DFT results

Crystal & Space group & Case & Functional & Remark & Result & measured \\
\hline
orthorhombic KMgTlSiTe4 & I222, no. 23 & Br substitutional on Te, 1-in-16 replacement & r²SCAN & - & total spin magnetic moment of the cell 1 Bohr magnetons; maximum local spin moment 0.325 Bohr magnetons & - \\
monoclinic Sc4TeSe & P21/m, no. 11 & Zr substitutional on Sc (11-fold site), 1-in-16 replacement & GGA-PBEsol & - & a-axis lattice constant 6.186 Å; unit cell dimension b 5.714 Å; c-axis length 7.555 Å; average distance from the dopant site to its 11 nearest neighbors 3.037 Å; lattice volume change on a per-atom basis -0.066 % & - \\
BaFe2H6 & - & (10-11) slab, slab thickness of about 9 Å, indexed in the ordered cell, H atoms nearest the surface replaced with Cl & HSE & doubtful: the cells may differ in a second way, such as a distortion that only some of them made, so their differences needn't come from the stated change & net magnetic moment μ 0.6 μB per atom & - \\
MgV5Ru6 & Immm & - & MACE-MPA-0 (machine-learned potential) & - & V/N 14 Å³ per atom & - \\
monoclinic Sc5ZrP6 & C2/m, no. 12 & (010) slab, film thickness 16.7 Å & BEEF-vdW & - & E_vac − EF 4.2 eV & - \\
tetragonal Ba5Mg4Ga & P4/mmm, no. 123 & - & PET-OMAD-S (machine-learned potential) & - & C44 17.03 GPa; ν_VRH 0.266; longitudinal sound speed in the polycrystalline material 2.894 km/s; polycrystalline transverse sound velocity 1.634 km/s; ΘD (elastic) 161.6 K & - \\
tetragonal calcium silicon nitride (CaSiN2) & I-42d, no. 122 & (110) slab, film thickness 5.5 Å & r2SCAN+D3(BJ)-ATM & - & calculated minimum direct energy gap 2.908 eV & bulk CaSiN2 (orthorhombic, Pbca): optical gap = 4.16 eV (approximate value, diffuse reflection spectrum) \\
tetragonal Hf4RuRh3 & I4/mmm, no. 139 & (100) slab, film thickness 9.0 Å & HSE & doubtful: it includes the strain energy of another functional's geometry & surface energy σ 1.7 J/m2 & - \\
tetragonal MnCo4 & I4/m, no. 87 & (110) slab, film thickness 7.7 Å & r²SCAN & - & E_vac − EF 4.5 eV & - \\
monoclinic Hf3TaSe8 & P2/m, no. 10 & - & HSE06+D3(BJ) & doubtful: it includes the strain energy of another functional's geometry & heat of formation -1.3 eV atom⁻¹ & - \\
tetragonal FeRhPd & P4/nmm, no. 129 & (100) slab, film thickness 4.0 Å & LDA & - & E_vac − EF 4.5 eV & - \\
trigonal YbRh6P4 & P3, no. 143 & Se substitutional on P (9-fold site), 1-in-12 replacement & BEEF-vdW & - & electronic DOS in a window of about ±0.4 eV centered on the Fermi energy 0.449 states/eV per atom & - \\
HfZr3N2 & Amm2 & (010) surface, 3.8 Å film & GGA-PBEsol & - & electronic DOS in a window of about ±0.2 eV centered on the Fermi energy 0.825 states/eV per atom & - \\
tetragonal Ba2MgPd4Sb3 & P-4m2, no. 115 & neutral Sb-on-Pd antisite (site 1 of 3), relative to the pure elements, supercell of 40 atoms & GGA-PBEsol & - & E_f 1.4 eV & - \\
orthorhombic TaNb2MoSe8 & Pmm2, no. 25 & - & r2SCAN+rVV10 & - & electronic DOS in a window of about ±0.4 eV centered on the Fermi energy 0.569 states/eV per atom & - \\
SrAuAg2 & R3m & (11-20) surface, 4.7 Å film & r²SCAN & - & electronic DOS in a window of about ±0.2 eV centered on the Fermi energy 0.339 states/eV per atom & - \\